## CaMg5Ni2O8 [I4/mmm]
r2SCAN+U+rVV10 results
minimum eigenvalue of the hole effective-mass tensor: 0.90 m_e
maximum eigenvalue of the hole effective-mass tensor: 41.44 m_e
magnitude of the exchange splitting of the valence band edge: 0.00 eV
energy separation between the highest and second-highest valence bands at the VBM k-point: 0.19 eV

## CuLa$_3$SiSe$_7$ [P6$_3$]
r2SCAN+rVV10 results
minimum eigenvalue of the hole effective-mass tensor: 1.33 m_e
maximum eigenvalue of the hole effective-mass tensor: 4.98 m_e
magnitude of the exchange splitting of the valence band edge: 0.00 eV
energy separation between the highest and second-highest valence bands at the VBM k-point: 0.15 eV